Simulation summary

Calculations on a (111)-oriented surface of Ba2InIrO6 (barium indium iridium oxide) (Fm-3m) (outermost layer In, subsurface BaO3) with r²SCAN yield a work function of 4.5 eV. Calculations on the AlB2-type BaGa2(10-10) surface (outermost layer half a layer of Ba, subsurface Ga) with r²SCAN yield a work function of 2.1 eV. With r²SCAN, we obtain for a random alloy of RuSi0.891Ge0.109 (P213) a mixing enthalpy of 5.0 meV/atom, an interaction parameter Ω of 0.102 eV per shared site, a volumetric mass density of 8.46 g cm⁻³ and a V/V_Vegard − 1 of 0.0 %. With r²SCAN, we obtain for a (010)-oriented surface of Cs3AlO3 (cesium aluminum oxide) (P2_1/c) (outermost layer Cs, subsurface Cs and O) a mean of the two principal surface stresses (tension positive) of 0.1 N/m. With r²SCAN, we obtain for the (01-12) surface of Co3Ga4 (R-3m) (ending in half a plane of Co over 2 Ga) a work function of 4.6 eV. Calculations on a potassium vacancy (V_K) in K2CdO2 (potassium cadmium oxide) (Pbcn) (growth conditions giving the lowest defect formation energy) with r2SCAN with HSE06 band edges (remark: further charges may be stable) yield a formation energy with the Fermi level at midgap of 0.98 eV. Calculations on an aluminum vacancy (V_Al) in zinc aluminum selenide (I-4) (2b site (0, 0, 0.5)) with r2SCAN with HSE06 band edges yield a no. of unpaired e⁻ (charge -2) of 1 and a no. of unpaired e⁻ (charge -3) of 0.00. With r²SCAN, we obtain for the orthorhombic cordierite Al4Mg2O18Si5(111) surface (outermost layer half a layer of O, subsurface O) a perpendicular relaxation of the outermost oxygen atoms away from the slab's central plane of -0.06 Å. With r²SCAN, we obtain for a neutral thulium vacancy (V_Tm) in Tm2Ni12P7 (thulium nickel phosphide) (P-6) (1d position, fractional coordinates 1/3, 2/3, 0.5, thulium-rich environment) an E_f (unrelaxed) of 4.05 eV and a ΔM_tot (excluding 4f moments) of 0.0 Bohr magnetons. Calculations on an indium vacancy (V_In) in ordered In0.5Al0.5P (I-42d) with HSE06 (remark: further charges may be stable) yield a (+/3+) level relative to the valence band maximum of 0.65 eV, a (+/3+) level's depth below the conduction band minimum of 1.71 eV, a (2-/+) level relative to the valence band maximum of 1.21 eV, a (2-/+) level's depth below the conduction band minimum of 1.15 eV, a (3-/2-) level relative to the valence band maximum of 1.52 eV and a (3-/2-) level's depth below the conduction band minimum of 0.84 eV. Calculations on a strontium antisite on the tungsten site (Sr_W) in N2OSrW (P1) (crystallographic site 1a located at 0.64, 0.62, 0.11) with r2SCAN with HSE06 band edges (remark: further charges may be stable) yield a (-/0) level relative to the valence band maximum of 0.55 eV, a (-/0) level's depth below the conduction band minimum of 0.86 eV, a (2-/-) level relative to the valence band maximum of 0.88 eV, a (2-/-) level's depth below the conduction band minimum of 0.53 eV, a (4-/2-) level relative to the valence band maximum of 1.29 eV and a (4-/2-) level's depth below the conduction band minimum of 0.12 eV. Calculations on Ce(H2PO2)3·H2O (P-1) with r2SCAN+rVV10 yield a center-to-center distance between adjacent layers in the bulk of 6.74 Å and a minimum interlayer atom–atom distance of 1.82 Å. With r²SCAN, we obtain for a self-localized electron in olivine-type calcium orthogermanate a self-trapping energy EST of 0.07 eV, a level position below the CBM of 2.09 eV and a distortion energy E_dist of 2.02 eV. With r2SCAN+rVV10, we obtain for Sr2TeAt2 (P-3m1) a first-neighbor distance r(Sr–Te) of 3.35 Å and a first-neighbor distance r(Sr–At) of 3.36 Å. Calculations on selenium-site nitrogen (N_Se) in ordered CuAlSe1.5S0.5 (C2) (multiplicity 4, Wyckoff letter c, fractional position 0.25, 0.73, 0.75) with r2SCAN with HSE06 band edges (remark: further charges may be stable) yield a (-/0) level relative to the valence band maximum of 0.50 eV and a (-/0) level's depth below the conduction band minimum of 1.96 eV. Calculations on a (011)-oriented surface of AgMnSnS4 (silver manganese tin sulfide) (Imma) (outermost layer Sn, subsurface Ag, from the bulk band edges) with HSE06 yield a valence band maximum below the vacuum level of 5.2 eV. With r²SCAN, we obtain for a statistically disordered mixed crystal of (AgxCu1−x)2ZnSnS4 (x = 0.3665) (I-42m) a volume per atom of 21 A^3/atom. With HSE06, we obtain for selenium-site fluorine (F_Se) in CuDy3GeSe7 (P6_3) (multiplicity 6, Wyckoff letter c, fractional position 0.11, 0.26, 0.45) (remark: 4f levels left out) a (-/+) level relative to the valence band maximum of 1.72 eV and a (-/+) level's depth below the conduction band minimum of 0.31 eV. With r2SCAN+rVV10, we obtain for the orthorhombic cesium lead tribromide(101) surface (outermost layer Br, subsurface Cs) a perpendicular relaxation of the outermost bromine atoms away from the slab's central plane of 0.01 Å. Calculations on the silicon-strontium pair (Si_Hf–Sr_Hf) in o-hafnia (Pca2_1) with PBE0 (remark: the host may rearrange around Si_Hf–Sr_Hf(0)) yield a pairing energy (Si_Hf (q = 0) + Sr_Hf (q = 0) -> (Si_Hf–Sr_Hf) (q = 0), energy released on pairing) of 1.76 eV. With r2SCAN+rVV10 with HSE06 band edges, we obtain for a selenium antisite on the arsenic site (Se_As) in monoclinic arsenic selenide (Wyck. 4e, frac. coords [0.37, 0.2, 0.76]) a no. of unpaired e⁻ (charge +1) of 0.00, a no. of unpaired e⁻ (charge 0) of 1 and a no. of unpaired e⁻ (charge -1) of 0.00. With HSE06, we obtain for Mg on B's site next to a vacancy of B in h-BN (P63/mmc) (remark: Mg_B–v_B(-1) has rearranged away from the named sites; Mg_B–v_B can rearrange into a lower defect; v_B can rearrange into a lower defect) a pairing energy (Mg_B (q = 0) + V_B (q = -1) -> (Mg_B–V_B) (q = -1), energy released on pairing) of 2.94 eV. With r²SCAN, we obtain for a (121)-oriented surface of Hf2AlSi2 (hafnium aluminum silicide) (Immm) (outermost layer Hf, subsurface Si) a work function of 3.9 eV. With r²SCAN, we obtain for the (110) surface of Sr3CaFe4O12 (Amm2) (ending in 4 O over Sr3CaFe4O4) a magnetic moment within the atomic spheres of the uppermost Fe atoms of 2.82 Bohr magnetons.